DFT results

Task: estimate the TM result for a neutral missing La atom (v_La) in orthorhombic In4IrLa (#51) (periodic cell with 24 atoms) (remark: doubtful: the average over energy may be far from the value at the Fermi level itself, and can even change the other way).
Answer: average DOS within approximately ±0.4 eV of the Fermi level 0.320 states/eV per atom

Q: What does PBEsol+DMFT give for rhombohedral InNi3S2Sn (#166)?
A: The largest lasting magnetic moment of any d shell in the paramagnetic regime is 0.061 μB and the largest instantaneous d-shell moment m_inst is 0.982 μB.

Task: estimate the r2SCAN result for a Zn substitutional on Cu (Zn_Cu) in orthorhombic AlCuPt2 (#47) (1-in-8 replacement).
Answer: average DOS within approximately ±0.4 eV of the Fermi level 0.222 states/eV per atom

Task: estimate the PBEsol result for a Hf substitutional on Sc (Hf_Sc) in cubic Al4ScTa (#216) (1-in-4 replacement).
Answer: average DOS within approximately ±0.4 eV of the Fermi level 0.346 states/eV per atom